Computed values

With r2SCAN meta-GGA, we obtain for cleavage through a sheet of Al on Co sites in the (111) plane of CoSi2 (Fm-3m) (fluorite-type structure, 2.05 Al per nm² or 1 per 4 primitive cells of the plane, neutral cell, cut between atomic planes 1.53 Å apart, with Si outermost on both sides, with Al on the relaxed surface after cleaving) a WF (of the face with Al) of 4.6 eV.
With r2SCAN meta-GGA, we obtain for (111) cleavage through a layer of substitutional Pd on Ir sites in cubic iridium (Ir) (Fm$\bar{3}$m, no. 225) (Pd at the cleaved surface after relaxation, Pd areal density 3.91 nm⁻², i.e. 1 per 4 in-plane primitive cells, uncharged cell, interlayer spacing 2.22 Å at the cut) a WF (of the face with Pd) of 5.4 eV.